First-principles data

Task: estimate the r2SCAN-D4//ωB97X-D3(BJ) result for gaseous COF2 (name: carbonyl fluoride) (remark: this method's mean absolute error is over its lab check's limit).
Answer: vertical ionisation energy (VIE) 13.24 eV

Task: estimate the ωB97M-V//ωB97X-D3(BJ) result for gaseous C2F5I (name: pentafluoroiodoethane).
Answer: vertical ionisation energy (VIE) 10.39 eV and adiabatic ionization energy (AIE) 10.12 eV